rev-vdW-DF2 on r2SCAN+rVV10 geometries run on a-GeSe, reaction Ge-Se + CH3OH → Ge-OCH3 + H-Se of one molecule with one Ge-Se bond, at one 2.41 Å bond picked for a low transition state and for a low product, with the attacked Ge bonded to 1 Se and 3 Ge, and the leaving Se to 2 Ge at an angle of 113° to the bond (remark: barely checked against measurements; a learned potential made the glass; probably about 0.2 eV too low, to judge by coupled cluster on molecules; the attacked bond doesn't fully break) finished: TS energy (relative to the isolated molecule and bare glass) = 0.71 eV, barrier to reaction from the molecule's energetically most favourable state beside the bond = 1.41 eV
PBE0-D3(BJ) on r2SCAN+rVV10 geometries run on a-MgSiO3, reaction Mg-O + NH3 → Mg-NH2 + H-O of one molecule with one Mg-O bond, one representative site: d(Mg–O) = 2.19 Å, attacked Mg neighbors 6 O, leaving O neighbors 1 Si + 3 Mg, ∠Mg–O–X = 90°, 90°, 99° from this bond (remark: barely checked against measurements; a learned potential made the glass; other bonds change too; probably about 0.2 eV too low, to judge by coupled cluster on molecules; the search is unsure in glasses with a metal; leaves out any barrier to the bond's final parting; a higher saddle may lie on the way) finished: TS energy (relative to the isolated molecule and bare glass) = 1.92 eV
HSE06-D3(BJ)//r2SCAN+rVV10 with a ωB97M-V cluster correction run on Si(110):F with one F per top Si, etch step (*Si)SiF3 + Br(g) → *Si• + SiBrF3(g) (Br• breaking the last Si-Si back bond; once the site has reacted with 2 F2), 1.25 nm² surface cell (remark: r2SCAN+rVV10 missed its lab check on barriers; a lower path may exist; semilocal DFT tends to lower or remove radicals' barriers; without the halogen atom's spin-orbit coupling) finished: energy of the transition state relative to the isolated reactants = 0.58 eV
PBE0-D3(BJ) on r2SCAN+rVV10 geometries run on a-TiSi2O6, reaction Si-O + H2O → Si-OH + H-O of one molecule with one Si-O bond, 3 typical bonds, averaged (remark: barely checked against measurements; a learned potential made the glass; probably about 0.2 eV too low, to judge by coupled cluster on molecules; the search is unsure in glasses with a metal; at some sites the attacked bond doesn't fully break; at some sites a higher saddle may lie on the way) finished: TS energy (relative to the isolated molecule and bare glass) = 1.20 eV